Calculated properties

## anatase titania in I4<sub>1</sub>/amd, under biaxial strain of +2% in the (001) plane
GW (G0W0 from PBE) results
theoretical lowest direct band-gap energy E<sub>dir</sub>: 3.810 eV
measured: unstrained TiO2 (anatase, I41/amd): smallest direct gap = 3.5 eV

## KMgH3 in Pm-3m
HSE06@PBE results
theoretical lowest direct band-gap energy E<sub>dir</sub>: 5.942 eV

## Cu<sub>2</sub>O (copper(I) oxide) in Pn-3m
WC results
theoretical lowest direct band-gap energy E<sub>dir</sub>: 0.522 eV
measured: band gap = 2.17 eV (cuprite)

## tetragonal magnesium hydride
GLLB-SC results
theoretical lowest direct band-gap energy E<sub>dir</sub>: 8.033 eV